At the rev-vdW-DF2 level, the band of the Si-N stretch of NH2 bonded to Si (mixed with the motion of the slab's own bonds; 2 modes per cell) at the reacting site before the step N-H* + SiMe2(NMe2)2 → N-SiMe(NMe2)2* + CH4 on β-Si3N4(0001) with NH2 and NH coverages of 6.0 and 6.0 nm⁻² (lateral cell size 1.5 nm²) shows a mean internuclear distance r of the bonds taking part in the stretch of 1.741 Å.